Within DFT-HSE06, Ti3TaC3 [Cmcm] (+0.8% biaxial strain in the (010) plane) is found to have a calculated VBM–CBM gap of 0.00 eV.
Within DFT-HSE06, Ta₂Nb₇ [C2/m, monoclinic] (under 4 GPa) is found to have a calculated VBM–CBM gap of 0.00 eV.
ferroelectric lithium niobate was studied in GW (G₀W₀@PBE), where its calculated VBM–CBM gap equals 5.00 eV. Measurements on it find a band gap of 4.0 eV (trigonal).
Within HSE06@PBE, HfSiO4 [I41/amd] (+1.5% uniaxial strain along [110]) is found to have a calculated VBM–CBM gap of 7.38 eV. As measured, unstrained HfSiO4 (amorphous) has a band gap of 6.0 eV.
Ba₂Ag₂ZnO₂Te₂ [I4/mmm, tetragonal] was studied in TASK, where its calculated VBM–CBM gap equals 1.01 eV.
Within MS-PBEl, Ag₂CuSbSe₄ [Fmm2, orthorhombic] is found to have a calculated VBM–CBM gap of 0.00 eV.
Ca4Zr3O10 [I4/mmm] (at 4 GPa) was studied in r2SCAN+rVV10, where its calculated VBM–CBM gap equals 3.75 eV.
Within M06-HF, Bi₂YS₄Cl [C2/m, monoclinic] (under 1.5 GPa) is found to have a calculated VBM–CBM gap of 6.87 eV.
GaAl₄AsSb₄ [Cm, monoclinic] was studied in HSE12s, where its calculated VBM–CBM gap equals 1.40 eV.
Within HSE12s, PbHg₃STe₃ [Pmm2, orthorhombic] is found to have a calculated VBM–CBM gap of 1.08 eV.
Within WC, YAl₃O₆ [R-3, rhombohedral] is found to have a calculated VBM–CBM gap of 5.03 eV.
BaInP [P6₃/mmc, hexagonal] (fixed BaAgP cell) was studied in sX-LDA, where its calculated VBM–CBM gap equals 0.00 eV.
Within HSE03, TaCoTe₅ [Cmcm, orthorhombic] is found to have a calculated VBM–CBM gap of 0.00 eV.
Ge₇STe₆ [R-3m, rhombohedral] was studied in DFT-HSE06, where its calculated VBM–CBM gap equals 0.44 eV.
Within r2SCAN+D3(BJ), carbon dioxide (CO₂) [P4₂/mnm, tetragonal] (under 2 GPa) is found to have a calculated VBM–CBM gap of 7.32 eV.
Within DFT (LDA), Na₂H₄InO₄F [P4/nmm, tetragonal] is found to have a calculated VBM–CBM gap of 3.10 eV.